DFT results

amorphous Se₀.₆As₀.₂₆Ga₀.₁₄ | r²SCAN with HSE06's shift (remark: a learned potential made the glass) | refractive index at 1550 nm: 2.823
amorphous Te₀.₅₃Ge₀.₂₇Si₀.₂ | r²SCAN with HSE06's shift (remark: a learned potential made the glass) | refractive index at 1550 nm: 3.884
amorphous Te₀.₅₂As₀.₂₆Sb₀.₂₂ | r²SCAN with HSE06's shift (remark: a learned potential made the glass) | refractive index at 1550 nm: 4.781
amorphous Te₀.₃₉Se₀.₃₄Ge₀.₂₇ | r²SCAN with HSE06's shift (remark: a learned potential made the glass) | refractive index at 1550 nm: 3.240
amorphous Se₀.₅₃Sb₀.₄₇ | r²SCAN with HSE06's shift (remark: a learned potential made the glass) | refractive index at 1550 nm: 3.583
amorphous As20Ge17Se57Te6 | r²SCAN with HSE06's shift (remark: a learned potential made the glass) | refractive index at 1550 nm: 2.709
amorphous Sb₀.₄₃Se₀.₃Ga₀.₁₇Ge₀.₁ | r²SCAN with HSE06's shift (remark: a learned potential made the glass) | refractive index at 1550 nm: 4.672
amorphous Sb₀.₃₉Se₀.₃₈Ge₀.₂₃ | r²SCAN with HSE06's shift (remark: a learned potential made the glass) | refractive index at 1550 nm: 4.447